* tetragonal ZrTlGeTe (P4/nmm, #129): r2SCAN modulus of elasticity in shear 38 GPa, E 94 GPa
* trigonal Cs2CeCl6 (P-3m1, #164): r2SCAN modulus of elasticity in shear 7.1 GPa, E 18 GPa
* rock-salt SiC (Fm-3m, #225), non-spin-polarized: r2SCAN modulus of elasticity in shear 256 GPa, E 584 GPa; vs measured: SiC (phase not stated): shear modulus 190 GPa (typical value), Young's modulus 410 GPa (dense ceramic)
* orthorhombic Na2CoSe2 (Ibam, #72): r²SCAN+rVV10 modulus of elasticity in shear 13 GPa, E 35 GPa
* cubic EuPdSi (P213, #198): r2SCAN modulus of elasticity in shear 22 GPa, E 61 GPa
* hexagonal Ni6Ge2As (P-62m, #189), non-spin-polarized: r2SCAN modulus of elasticity in shear 40 GPa, E 111 GPa
* orthorhombic RhAsS (Pca21, #29): r2SCAN modulus of elasticity in shear 102 GPa, E 250 GPa
* tetragonal Hf2NiGa8 (P4/mmm, #123): r2SCAN modulus of elasticity in shear 42.7 GPa, E 114 GPa